With DFT (r2SCAN), we obtain for IrPd4Zn5 in P4/mmm, tetragonal a real part ε1 of the complex permittivity for 633 nm light of -7.1 and an absorptive part ε2 of the complex permittivity for 633 nm light of 14. With DFT (r2SCAN), we obtain for Rh6PtGa in C2/m, monoclinic a stiffness coefficient c46 of 3.9 GPa. Calculations on Hf3Mn2Fe7 in R-3m, rhombohedral with DFT (r2SCAN) yield a density of states at the Fermi level of 0.68 per eV per atom. With DFT (r2SCAN), we obtain for ordered Ca2Mg0.5Zn0.5Ga in R-3m, rhombohedral a bare Drude plasma energy of 4.05 eV, a lowest plasmon excitation energy of 11.01 eV, a Q_LSP (−ε′/ε″) at 633 nm of 0.27, a solar energy absorption of an opaque layer of 36 %, a luminous transmittance of a 10 nm thick film of 28 % and a hyperbolic window width of 0.00 eV. Calculations on Ti2VB2 in Immm, orthorhombic with DFT (r2SCAN) yield an E_form of -0.64 eV atom⁻¹. Calculations on Ti5CO2N2 in R-3m, rhombohedral with DFT (r2SCAN) yield an E_form of -2.08 eV atom⁻¹. Calculations on AuScSnTe3 in Cmcm, orthorhombic with r2SCAN+rVV10 yield an E_form of -0.62 eV atom⁻¹. Calculations on Pd2AgZn3 in P4/mmm with DFT (r2SCAN) yield an avg. Bader charge (Pd) of -0.49 e, an avg. Bader charge (Ag) of -0.26 e and an avg. Bader charge (Zn) of 0.41 e. With r2SCAN+rVV10, we obtain for Bi3In3Se8 in R-3m, rhombohedral (remark: metallic, and in good metals electrons carry most of the heat) a K/μ of 5.96, a longitudinal sound velocity vL of 3.17 km s⁻¹, a sound velocity vT (shear mode) of 1.17 km s⁻¹, a mean acoustic wave velocity of 1.33 km s⁻¹, a Debye temperature of 128 K and a minimum phonon thermal conductivity of 0.32 W/m·K. Calculations on Rh5SnSi in P4/mmm, tetragonal with DFT (r2SCAN) yield a volume-specific absorption cross-section σ_abs/V of a small sphere in H₂O (400–700 nm) of 13 μm²/μm³ and a volume-specific absorption cross-section σ_abs/V of a small sphere in H₂O (700–1350 nm) of 4.2 μm²/μm³. Calculations on NiScON in P4/mmm, tetragonal with DFT (r2SCAN) yield a mn* parallel to the (001) plane of 1.2 m_0 and an effective electron mass in the c direction of 0.95 m_0. With r2SCAN+rVV10 shifted to the HSE06 gap, we obtain for C6H11I3N2 in P-1, triclinic a calculated absorption edge offset above Eg of 0.05 eV, a direct-transition absorption onset at α = 10 × 10⁴ cm⁻¹ of 2.42 eV, a direct contribution to the absorption coefficient at 589 nm of 0.00 per μm and a theoretical maximum power conversion efficiency of a 0.5 μm thick solar cell from direct absorption of 15.7 %. With DFT (r2SCAN), we obtain for Mg4PtZn in F-43m a shear modulus of elasticity of 26.3 GPa, an elastic modulus of 68.1 GPa, a ν of 0.29, a density ρ of 5.26 g/cc, a K of 55.2 GPa and a universal elastic anisotropy (AU) of 0.70. Calculations on La4SbNSe2 in Cmcm, orthorhombic with r2SCAN+rVV10 yield an E_form of -1.86 eV atom⁻¹. Calculations on Ca2RhPt3As4 in P-4m2, tetragonal with DFT (r2SCAN) yield a density of states at the Fermi level of 0.61 per eV per atom. With r2SCAN+rVV10, we obtain for ThSnI6 in P-31c, trigonal a splitting of the top two valence bands of 0.63 eV. With DFT (r2SCAN), we obtain for MgAg3Ga2 in Cmmm, orthorhombic a volume-specific absorption cross-section σ_abs/V of a small sphere in H₂O (400–700 nm) of 13 μm²/μm³ and a volume-specific absorption cross-section σ_abs/V of a small sphere in H₂O (700–1350 nm) of 2.8 μm²/μm³. With DFT (r2SCAN), we obtain for TaMoAs4 in Cm, monoclinic a N(EF) including spin-orbit coupling of 0.46 per eV per atom. Calculations on Sr2Np2N5 in Ima2, orthorhombic with DFT (r2SCAN) yield a valence-band separation Ev1 − Ev2 within the VBM spin channel of 0.00 eV. With r2SCAN+rVV10, we obtain for AuGaTe4 in C2/m, monoclinic a real part ε1 of the complex permittivity for 633 nm light of -8.6 and an absorptive part ε2 of the complex permittivity for 633 nm light of 26. With r2SCAN with spin–orbit coupling, we obtain for Cs2Mo3O9(SeO3) in P63, hexagonal a r2SCAN Eg w/ SOC of 2.84 eV. Calculations on ordered HfFeIrGa0.5Al0.5 in P-4m2, tetragonal with DFT (r2SCAN) yield a B0 of 216 GPa. Calculations on Sc2ZrInB in P4/mmm with DFT (r2SCAN) yield a shear modulus of elasticity of 77.4 GPa, an elastic modulus of 182 GPa, a ν of 0.18, a density ρ of 5.04 g/cc, a K of 94.5 GPa and a universal elastic anisotropy (AU) of 0.09. Calculations on ordered Hg0.25Cd0.75Se in P-43m, cubic with r2SCAN+rVV10 yield a principal component of the electric field gradient at the mercury site of 0.00 ×10²¹ V/m², a principal component of the electric field gradient at the cadmium site of -0.40 ×10²¹ V/m², an asymmetry parameter η of the Cd EFG tensor of 0.00, a principal component of the electric field gradient at the selenium site of 5.46 ×10²¹ V/m² and an asymmetry parameter η of the Se EFG tensor of 0.00.